Simulation summary

## Mn4 Ta1 V1 (F-43m)
r2SCAN results
magnitude of the V quadrupole coupling constant: 0.948 MHz
highest nuclear quadrupole resonance frequency of vanadium: 0.203 MHz
principal component of the electric field gradient at the manganese site: -1.87 ×10²¹ V/m²
quadrupole asymmetry parameter for manganese: 0.16
magnitude of the Mn quadrupole coupling constant: 14.9 MHz
highest nuclear quadrupole resonance frequency of manganese: 4.44 MHz

## OsO2F3 (P21/c)
r2SCAN+rVV10 results
enthalpy of formation: -1.55 eV per atom

## Al2 Ge3 Sr3 (Cmcm)
r2SCAN results
elastic stiffness constant C11: 73.6 GPa
elastic stiffness constant C12: 36.7 GPa
elastic stiffness constant C13: 19.9 GPa
elastic stiffness constant C22: 49.7 GPa
elastic stiffness constant C23: 17.8 GPa
elastic stiffness constant C33: 121 GPa

## F6 In1 Li1 Na2 (P21/c)
r2SCAN results
electron DOS effective mass: 0.67 m_e
effective DOS Nc (T = 300 K): 1.4e+19 per cm³
CB1–CB2 separation: 1.53 eV
hole mass: 20 m_e
hole density-of-states effective mass: 30 m_e
valence band effective density of states Nv at 300 K: 4.1e+21 per cm³